HSE06 hybrid DFT run on diamond cubic Si (Fd-3m), In on Si's site next to Pt on Si's site, charge 0, spin 1/2, about Cs symmetry, nucleus: Si with 1 Pt at 2.34 Å and 3 Si at 2.34 to 2.35 Å, with the most spin (remark: the isotropic part lacks core polarization) finished: ²⁹Si HFC A_xx (principal value of smallest magnitude) = -44.4 MHz, ²⁹Si principal hyperfine coupling constant (intermediate in magnitude) = -45.0 MHz, largest-magnitude principal component of A(²⁹Si) = -123 MHz
HSE06 hybrid DFT run on 4H-carborundum, boron–germanium complex (B(C)–Ge(Si)), 4H polytype, charge +1, spin 1, on the hexagonal site of Si and the quasi-cubic site of C, about C1 symmetry, nucleus: Si with 3 C at 1.87 to 1.88 Å and 1 B at 2.00 Å, 2.0 Å from the atom with the most spin (remark: the ground state is unsure; the isotropic part lacks core polarization) finished: ²⁹Si HFC A_xx (principal value of smallest magnitude) = -13.2 MHz, ²⁹Si principal hyperfine coupling constant (intermediate in magnitude) = 13.3 MHz, largest-magnitude principal component of A(²⁹Si) = 13.8 MHz